Calculated properties

Within r²SCAN, the (100) surface plane of monoclinic ZnAs2 is found to have an ionization potential of 4.55 eV. CoAl(BO3)2 (P2/c, No. 13) was studied in r²SCAN, where its volume per atom equals 7.9 Å3/atom.